First-principles data

MS-PBEl run on HfZrS3Te (P3m1) finished: calculated band gap E_g = 0.00 eV
PBEsol+SOC run on rutile MoO2 finished: calculated band gap E_g = 0.00 eV
HSE06 run on anti-rutile NTi2, -2.4% (100) biaxial strain (remark: doubtful: the k-mesh, or the interpolation on it, may be too coarse) finished: average DOS within approximately ±0.2 eV of the Fermi level = 0.314 states/eV per atom
r2SCAN run on Ag3GaSn4Sr2 (P-4m2, no. 115) finished: lattice parameter a = 4.588 Å, c = 12.06 Å, theoretical density = 6.823 g/cc, average nearest-neighbor distance = 2.919 Å